DFT results

orthorhombic NiTe3 (Pnnm) by r2SCAN+rVV10 => formation energy from the elements -0.13 eV/atom
M-NdTaO4 by r2SCAN0 (remark: 4f levels left out) => calculated band gap 6.82 eV
orthorhombic ordered Ge0.75Si0.25O2 (Cmmm) by r2SCAN, without spin-orbit coupling, over all directions => electron effective mass m* 0.32 m_0
orthorhombic Li6TeS2 (Immm) by hybrid DFT (HSE06) => net magnetic moment μ 0.00 μ_B/atom
WTeSe (P63mc) by DFT (r2SCAN) => electronic part of the relative permittivity at the r²SCAN level 13.26
orthorhombic Ta2BC (Cmcm) by DFT (r2SCAN) => K_0 301 GPa
hexagonal close-packed Zr(10-11) by DFT (r2SCAN) => surface energy σ 1.73 J m-2; vs measured: Zr (α (hcp), P63/mmc): mean surface energy 1.9 J/m²
Mg3Cu2 (P4132), (210) surface by DFT (r2SCAN) => electron work function 3.56 eV
monoclinic BeZnP4 (P21/c) by DFT (r2SCAN) => formation energy from the elements -0.34 eV/atom
InAlP2 (I-42d) by r2SCAN+rVV10 => K_0 81 GPa
rhombohedral YIrW3Se12 (R3) by HSE06+D3 => calculated E_g^dir 1.58 eV, calculated band-gap energy (incl. SOC) 1.39 eV, volumetric mass density 6.07 g/cm³, signed distance to the hull of all other phases (positive above) 420 meV atom⁻¹
ZnTiV2N2 (P63/mmc) by DFT (r2SCAN) => calculated band gap 0.00 eV
CuPt-ordered Ga2SbAs (R3m), (10-11) surface by r2SCAN+rVV10 => surface energy σ 0.79 J m-2
monoclinic Pb2(PO4)Cl (P21/c) by DFT (r2SCAN) => shear modulus G 16 GPa, Young's modulus E 40 GPa
monoclinic ZnIn2SnN4 (Pc) by r2SCAN+rVV10 => formation energy from the elements -0.15 eV/atom
monoclinic CuMgZnTe3(001) (C2/m) by r2SCAN+rVV10 => electron work function 5.24 eV
hexagonal AlS (P63/mmc), element: S by r2SCAN+D4 => surface sulfur vacancy formation energy 3.92 eV
tetragonal Ba2FeO4 (I4/mmm) by DFT (r2SCAN) => K_0 99 GPa
triclinic Fe9O10 (P-1) by r2SCAN+U => net magnetic moment μ 0.00 μ_B/atom
tetragonal Co14Al (P42/mnm) by DFT (r2SCAN) => net magnetic moment μ 1.68 μ_B/atom
tetragonal NiCuZn2(102) (P4/mmm), no spin by DFT (r2SCAN) => surface energy σ 1.40 J m-2
Cd2Ir2O7 pyrochlore by DFT (r2SCAN) => calculated band gap 0.00 eV
tetragonal CaNdNi4P4 (P4/mmm) by DFT (r2SCAN) => K_0 132 GPa
rhombohedral Ga2S3 (R-3m) by rev-vdW-DF2 => formation energy from the elements -0.58 eV/atom; vs measured: Ga2S3 (Cc): formation enthalpy -122.8 kcal/mol (298 K)
trigonal Mg2Ga4O2S5Cl2 (P-3m1) by r2SCAN+rVV10 => formation energy from the elements -1.47 eV/atom
monoclinic Cs4NiPtAs4 (C2/m) by DFT (r2SCAN) => volume per atom 33.3 Å³/atom
NbMn6FeAs2 (P4mm), (001) surface, slab: large by DFT (r2SCAN) => adsorption energy E_ads of H at the r2SCAN level -0.21 eV, adsorption energy E_ads of S at the r2SCAN level -1.23 eV, E_ads(H) − E_ads(S) (r2SCAN) 1.01 eV
orthorhombic Gd2MgZrO6(110) (Ibca) by HSE06, as a correction to r2SCAN (remark: from the mean of two faces 1.3 eV apart) => EA (HSE06) 1.22 eV, IP_HSE06 6.32 eV
tetragonal ordered Sn0.125Ge0.75Si0.125 (P-42m) by hybrid DFT (HSE06) => calculated E_g^dir 0.44 eV, calculated band-gap energy (incl. SOC) 0.34 eV
orthorhombic TaNiPd4Au4(010) (Cmmm), sites: 2 by RPA, on RPBE's structures => CO adsorption energy (RPA) -0.42 eV
NaLiCdSiSe4 (Pc) by hybrid DFT (HSE06) => calculated band gap 2.66 eV
triclinic Ba4Mn4MoO3(PO4)(P2O7)3 (P1) by r2SCAN+U => formation energy from the elements -2.69 eV/atom